We ran LDA (VWN) on tetragonal ZrVRu2 intermetallic (space group P4/mmm) (remark: doubtful: it includes the strain energy of another functional's geometry) and found that its mixing enthalpy with respect to Pm-3m VRu and Pm-3m ZrRu is 123.3 meV per atom.